DFT results

α-cristobalite SiO2(101) with 4.9 F per nm², then modified (added HF: 0.6 per nm²), recoil ejection of OH from the surface, kick along the outward normal to the group OH as a whole, which has 1 O-Si bond to the surface and whose O lies 0.61 Å below the highest atom, 1.63 nm² cell at 0 K, one trajectory after a recoil of 8.219 eV
functional: r²SCAN molecular dynamics
OH displacement along the outward normal at t = 95.81 fs: 3.51 Å
OH displacement along the outward normal at t = 122.81 fs: 4.02 Å